Task: estimate the HSE06-D3(BJ)//r²SCAN+rVV10 result for the reaction C2H5* + H* → C2H6(g) (recombinative desorption) at a threefold atom at the trench's edge and the dimer atom that it bears (Ga-C2H5 and As-H) on otherwise pristine GaAs(001)-(2×4)β2 (2.55 nm² surface cell) (remark: r2SCAN+rVV10 missed its lab check on barriers; a higher saddle may lie on the way; the surface rearranged as it relaxed).
Answer: E<sub>a</sub> 1.79 eV and backward barrier from the adsorbed products 2.00 eV

Q: What does r²SCAN+rVV10//rev-vdW-DF2 give for CH<sub>3</sub>CH(CH<sub>3</sub>)OH adsorbed on Ru(0001) precovered with trimethylenemethane at 2.9 per nm² (1.02 nm² cell, tmm: trimethylenemethane) (remark: the same calculation in rev-vdW-DF2 missed its lab check on clean surfaces; it binds differently on the clean surface)?
A: The change in adsorbate binding energy from the clean surface (positive = weakened, negative = strengthened) is 0.70 eV.

Q: What does G0W0@ωB97X-D3(BJ)//ωB97X-D3(BJ) give for gaseous EtCpH (name: 1-ethylcyclopentadiene)?
A: The negative of the energy of occupied level 7 relative to vacuum, counted from the highest, degenerate levels grouped is 13.2 eV, the negative of the energy of occupied level 8 relative to vacuum, counted from the highest, degenerate levels grouped is 13.8 eV, the negative of the energy of occupied level 9 relative to vacuum, counted from the highest, degenerate levels grouped is 14.5 eV, the negative of the energy of occupied level 10 relative to vacuum, counted from the highest, degenerate levels grouped is 14.7 eV, the negative of the energy of occupied level 11 relative to vacuum, counted from the highest, degenerate levels grouped is 15.6 eV and the negative of the energy of occupied level 12 relative to vacuum, counted from the highest, degenerate levels grouped is 16.5 eV.

Task: estimate the r2SCAN result for an O atom (bonded to 1 In, 1 Ga and 1 Zn; 2.51 Å from the defect) at interstitial H (charge +1; as a hydroxyl; nearest metals Zn at 2.4 Å, Zn at 2.5 Å, Zn at 2.7 Å, Zn at 2.8 Å and Ga at 3.1 Å) in amorphous 3:1:2 indium-gallium-zinc oxide (remark: such values missed their lab check; a learned potential made the glass).
Answer: nuclear quadrupole coupling constant C_Q of ¹⁷O 4.84 MHz and electric field gradient asymmetry parameter 0.14